PBE run on Sr4ZrSn3O12 [P4/m] finished: highest Gamma-point phonon wavenumber of the calculated cell = 746.5 cm^-1
r²SCAN run on half-Heusler LiZnAs finished: highest Gamma-point phonon wavenumber of the calculated cell = 378.9 cm^-1
LDA run on zinc-blende HgSe [F-43m] finished: highest Gamma-point phonon wavenumber of the calculated cell = 176.3 cm^-1
PBE run on spinel Si3N4 finished: highest Gamma-point phonon wavenumber of the calculated cell = 936.1 cm^-1
MACE-MPA-0 (machine-learned potential) run on Ba4Ge2Se4TeS3 [Pm, monoclinic] finished: highest Gamma-point phonon wavenumber of the calculated cell = 355.3 cm^-1
WC run on Al4Sb2AsP [P-42m] finished: highest Gamma-point phonon wavenumber of the calculated cell = 376.0 cm^-1, mixing enthalpy with respect to P-43m Al4As3P and P-43m Al4Sb3P = 19.10 meV/atom
Stillinger-Weber (force field) run on Cd2ZnSeTe2 [Imm2, orthorhombic] finished: highest Gamma-point phonon wavenumber of the calculated cell = 290.0 cm^-1
PET-OMat-S (machine-learned potential) run on RuCoAl4 [I4/mmm, tetragonal] finished: highest Gamma-point phonon wavenumber of the calculated cell = 443.5 cm^-1
LDA run on Sr2TiSnO6 [Fm-3m] finished: highest Gamma-point phonon wavenumber of the calculated cell = 850.1 cm^-1
PBEsol run on In3GaSb4 [P-43m, cubic] (remark: doubtful) finished: highest Gamma-point phonon wavenumber of the calculated cell = 187.6 cm^-1
PBEsol run on SrCaTiMnO6 [Pmmm, orthorhombic] finished: highest Gamma-point phonon wavenumber of the calculated cell = 809.0 cm^-1, largest local spin magnetic moment μ_spin = 2.564 Bohr magnetons
r²SCAN run on Bi4SeS5 [P21/m] finished: highest Gamma-point phonon wavenumber of the calculated cell = 298.4 cm^-1, mixing enthalpy with respect to Pnma Bi2Se3 and Pnma Bi2S3 = 1.198 meV/atom
GFN1-xTB (tight binding) run on In12P6As3Bi2Sb [P1, triclinic] finished: highest Gamma-point phonon wavenumber of the calculated cell = 322.8 cm^-1, mixing enthalpy with respect to Cm In4P2AsSb and Cm In4P2AsBi = -1.482 meV/atom
PBEsol+D3(BJ) run on Cd3F2Br2Cl2 [Fmmm, orthorhombic] finished: highest Gamma-point phonon wavenumber of the calculated cell = 541.1 cm^-1
MACE-MPA-0 (machine-learned potential) run on fluorite-type MgF2 finished: highest Gamma-point phonon wavenumber of the calculated cell = 459.4 cm^-1
SevenNet-0 (machine-learned potential) run on MgAl2O4 spinel [Fd-3m, cubic] finished: highest Gamma-point phonon wavenumber of the calculated cell = 725.6 cm^-1
MACE-MPA-0 (machine-learned potential) run on Ba8Bi2AsP [Amm2, orthorhombic] finished: highest Gamma-point phonon wavenumber of the calculated cell = 123.7 cm^-1
MACE-MPA-0 (machine-learned potential) run on Sr2TiRuO6 [I4/m] finished: highest Gamma-point phonon wavenumber of the calculated cell = 697.1 cm^-1
r²SCAN run on Cr6Cu2CN [Fm-3m, cubic] finished: highest Gamma-point phonon wavenumber of the calculated cell = 785.0 cm^-1
PBEsol run on LaAlO3 [Imma, orthorhombic] finished: highest Gamma-point phonon wavenumber of the calculated cell = 752.0 cm^-1
PBEsol run on Be4TeSe3 [P-43m, cubic] finished: highest Gamma-point phonon wavenumber of the calculated cell = 618.0 cm^-1, mixing enthalpy with respect to F-43m BeTe and F-43m BeSe = 30.44 meV/atom
PET-OMAD-S (machine-learned potential) run on ZrGeSi4N8 [Pm, monoclinic] finished: highest Gamma-point phonon wavenumber of the calculated cell = 1052 cm^-1
SevenNet-0 (machine-learned potential) run on ZnCd2Sb2P4 [P-42m] finished: highest Gamma-point phonon wavenumber of the calculated cell = 227.7 cm^-1
PET-MAD-S 1.6 (machine-learned potential) run on Al2SbAs [P3m1, trigonal] finished: highest Gamma-point phonon wavenumber of the calculated cell = 350.6 cm^-1